Simulation summary

Q: What does optB88-vdW//rev-vdW-DF2 give for the elementary step Ir(cyclo[CH₂CHCHCHCHCH])(ads) → Ir(ads) + cyclo[CH₂CHCHCHCHCH](ads) on the Ir(211) surface (remark: this method puts whole depositions too far uphill)?
A: The reaction energy (each species adsorbed separately) is -0.02 eV.

Q: What does rev-vdW-DF2 give for Ru(cyclo[C(CH₂CH₂)CHCHCHCHCH])(chd)* dissociation on Ru(101̄5) (forming Ru(chd)* + cyclo[C(CH₂CH₂)CHCHCHCHCH]*) (chd: 1,3-cyclohexadiene) (remark: this method puts whole depositions too far uphill; a bond is so stretched that an adsorbate may be little more than its pieces)?
A: The reaction energy (each species adsorbed separately) is -1.05 eV.

Q: What does HSE06-D3(BJ)//r2SCAN+rVV10 give for the etch step HBr(g) → Br (on 1 Al) + H (on 1 O) (HBr splitting its H-Br bond, starting over Al and O) on bare α-Al2O3(1-102) (1.22 nm² cell) (remark: not checked against measurements)?
A: The reaction energy (from the separated reactants to the product) is -2.14 eV.

Q: What does rev-vdW-DF2 give for the reaction AlH2(CH3O)* → AlH(CH3O)* + H* on Al-terminated Al3Ta(110) (remark: this method puts whole depositions too far uphill)?
A: The reaction energy (each species adsorbed separately) is 0.66 eV.